DFT results

| Formula | Case | Theory | Remark | Result |
|---|---|---|---|---|
| monoclinic ZrO<sub>2</sub> | (C<sub>O</sub> + Nb<sub>Zr</sub>) complex, charge 0, spin 1/2, on the O site with 4 Zr at a mean 2.21 Å, about C1 symmetry, nucleus: Nb with 6 O at 1.94 to 2.33 Å and 1 C at 2.01 Å, part of the defect, 2.01 Å from the atom with the most spin | r²SCAN on HSE06 geometries | transition-metal guests' couplings missed their lab check; this charge is never the stable one; in a test radical the isotropic part was over 25% off the all-electron value | ⁹³Nb isotropic hyperfine coupling constant -46.5 MHz; anisotropic hyperfine constant b of ⁹³Nb (A∥ = a + 2b) 4.61 MHz |
| monoclinic HfO<sub>2</sub> | (Nb<sub>Hf</sub> + Si<sub>Hf</sub>) complex, charge -2, spin 1/2, about C1 symmetry, nucleus: Nb with 7 O at 2.09 to 2.30 Å, part of the defect and with the most spin | PBEsol on HSE06 geometries | transition-metal guests' couplings missed their lab check; may be spin-contaminated; much of the isotropic part may be the PAW potential's error; the PAW potential put a test molecule's isotropic part far off; the orbital term is left out, and may be large | ⁹³Nb isotropic hyperfine coupling constant -274 MHz |
| 4H-SiC | Nb<sub>Si</sub>, 4H polytype, charge -1, spin 1, on the quasi-cubic site of Si, about C3v symmetry, nucleus: Nb with 5 C at 2.08 to 2.78 Å, part of the defect and with the most spin | PBEsol on HSE06 geometries | transition-metal guests' couplings missed their lab check; much of the isotropic part may be the PAW potential's error; the PAW potential put a test molecule's isotropic part far off; the orbital term is left out, and may be large | ⁹³Nb isotropic hyperfine coupling constant -61.6 MHz |